DFT results

[AM05] Mg3CdHg2S6 in C2/m, monoclinic: formation energy = -0.7 eV/atom
[PBEsol] Si2CGe in P-4m2, tetragonal: formation energy = 0.2 eV/atom
[HSE06] Hf2CdN in Cmcm, orthorhombic: formation energy = -1.0 eV/atom
[LDA] PbCdSeTe in R3m, rhombohedral: formation energy = -0.4 eV/atom
[HSE06] Zr4PtCu in I422, tetragonal: formation energy = -0.5 eV/atom
[HSE06] BaSrI3Cl in R3m, rhombohedral: formation energy = -2.1 eV/atom
[r2SCAN+SOC] GaAl3Sb4 in Pmm2, orthorhombic: formation energy = -0.3 eV/atom
[PET-MAD-S 1.6 (machine-learned potential)] Ga4AlP2Bi2Sb in Cm, monoclinic: formation energy = -0.2 eV/atom
[PBEsol] In2Sc3N5 in C2/m, monoclinic: formation energy = -1.1 eV/atom
[r2SCAN+D3(BJ)-ATM] HfPd2 in I4/mmm: formation energy = -0.8 eV/atom
[HSE06] K3O4F in I4/mmm, tetragonal: formation energy = -1.0 eV/atom
[SevenNet-0 (machine-learned potential)] CoAg2Cu in P4/mmm, tetragonal: formation energy = 0.3 eV/atom
[LAK] RbCdYBrCl5 in P1 (remark: doubtful: it includes the strain energy of another functional's geometry): formation energy = -2.2 eV/atom
[r2SCAN+D3(BJ)] CaMgGe in F-43m, cubic (remark: doubtful: it includes the strain energy of another functional's geometry): formation energy = -0.6 eV/atom
[r2SCAN+rVV10] Co2AgAl in P3m1, trigonal (remark: doubtful: it includes the strain energy of another functional's geometry): formation energy = 0.1 eV/atom
[SCAN] TaZnGaSi in I-4m2, tetragonal (remark: doubtful: it includes the strain energy of another functional's geometry): formation energy = -0.1 eV/atom
[PET-MAD-S 1.6 (machine-learned potential)] Rb2PdF3Cl in Amm2, orthorhombic: formation energy = -2.2 eV/atom
[rVV10] PtCuAl in P-3m1, trigonal (remark: doubtful: it includes the strain energy of another functional's geometry): formation energy = -0.6 eV/atom
[r²SCAN] Zr2P2S in I4/mmm, tetragonal: formation energy = -1.1 eV/atom
[r2SCAN+SOC] Pt4Pd3Au5 in Cm, monoclinic: formation energy = 0.0 eV/atom
[HSE06] Mg2HgZnSe4 in P-4m2, tetragonal (remark: doubtful: it includes the strain energy of another functional's geometry): formation energy = -1.0 eV/atom
[MS2] NaLiCu2Br4 in I222 (remark: doubtful: it includes the strain energy of another functional's geometry): formation energy = -0.9 eV/atom
[LDA] RbSrRhF6 in P312, trigonal: formation energy = -2.8 eV/atom
[HSE06] Ge5Se4Te in I4/mmm, tetragonal: formation energy = -0.1 eV/atom